DFT results

A neutral Ga-on-Rh antisite (6-fold site) in Ga1 Rh5 S8 (F222, #22) (28-atom cell, from the pure elements) was studied in rev-vdW-DF2 (remark: doubtful: it includes the strain energy of another functional's geometry), where its formation energy equals -0.54 eV. A neutral Se vacancy (site 2 of 4) in Mg2 Pb1 Se4 Sn1 (Pmm2, #25) (32-atom cell, from the pure elements) was studied in HSE06 hybrid DFT, where its formation energy equals 2.53 eV. Within HSE06 hybrid DFT, a neutral N vacancy (site 3 of 7) in Al1 In3 N7 Sc3 (R3m, #160) (42-atom cell, from the pure elements) (remark: doubtful: it includes the strain energy of another functional's geometry) is found to have a formation energy of 4.60 eV. A neutral Ba vacancy in Ba1 P1 Sb2 (C2/m, #12) (32-atom cell, from the pure elements) was studied in r2SCAN+SOC (remark: doubtful: it includes the strain energy of another functional's geometry), where its formation energy equals 4.29 eV. A neutral N interstitial in Mn5Fe3 (Cmmm) (32-atom cell, Mn-rich) was studied in PET-OMat-S (machine-learned potential), where its formation energy equals -0.71 eV. A neutral Ti interstitial in manganese hexafluorotitanate (R3̄, #148) (32-atom cell, from the pure elements) was studied in r2SCAN+rVV10 (remark: doubtful: it includes the strain energy of another functional's geometry), where its formation energy equals -0.42 eV. A neutral Ni vacancy (site 1 of 4) in Ni8 Zn3 Zr1 (P3m1, #156) (36-atom cell, from the pure elements) was studied in r2SCAN meta-GGA, where its formation energy equals 1.33 eV. A neutral Cd-on-Sn antisite in Ag2 Cd1 Se4 Sn1 (Pm, #6) (32-atom cell, from the pure elements) was studied in SevenNet-l3i5+D3(BJ) (machine-learned potential), where its formation energy equals 0.30 eV. Within optB88-vdW, a neutral Y vacancy in Mg5LaY2 (I4/mmm) (40-atom cell, from the pure elements) (remark: doubtful: it includes the strain energy of another functional's geometry) is found to have a formation energy of 0.96 eV. Within r2SCAN meta-GGA, a neutral Cs vacancy in Cs2NaAsBr6 (Fm-3m) (30-atom cell, from the pure elements) is found to have a formation energy of 5.35 eV. Within HSE06 hybrid DFT, a neutral Ru vacancy in Bi1 O6 Ru2 (P3̄1m, #162) (27-atom cell, from the pure elements) (remark: doubtful: it includes the strain energy of another functional's geometry) is found to have a formation energy of 3.55 eV. A neutral Ga-on-P antisite (next to 4 In) in Ga1 In2 P3 (Pmn2₁, #31) (24-atom cell, from the pure elements) was studied in MACE-MPA-0 (machine-learned potential), where its formation energy equals 1.30 eV.